First-principles data

[r²SCAN] (100) InGaAl3P5 surface (space group Imm2, No. 44), 7.8 Å thick film: ionization energy = 5.7 eV
[HISS] (10-10) CdCo2F6 surface (space group P-31m, No. 162), 13.4 Å thick film: ionization energy = 8.1 eV